Q: What does r2SCAN meta-GGA give for orthorhombic LaY<sub>2</sub>Pt<sub>2</sub>AgIn<sub>3</sub> [Amm2]?
A: The formation energy per atom is -0.92 eV atom⁻¹.

Task: estimate the r2SCAN meta-GGA result for Sc3RuSi3 [C2/m].
Answer: formation energy per atom -0.91 eV atom⁻¹